Computed values

Crystal & Space group & Method & Result \\
\hline
Bi$_4$Eu$_3$Li$_4$ & Immm & r²SCAN+rVV10 & plasma energy ħω_p 1.94 eV; RMS Fermi velocity 3.32 ×10⁵ m/s; figure of merit ρ$_{0λ}$ 52.9 ×10⁻¹⁶ Ω m²; lowest plasma frequency ω$_p$ 1.01 eV; ω$_p$,max 2.75 eV; best-axis ρλ 34.5 ×10⁻¹⁶ Ω m² \\
AmRhSr$_3$O$_6$ & R$\bar{3}$c & r²SCAN shifted to the HSE06 gap & index of refraction at 589 nm for light polarized perpendicular to the c-axis 2.03; refractive index n$_c$ at 589 nm 2.21 \\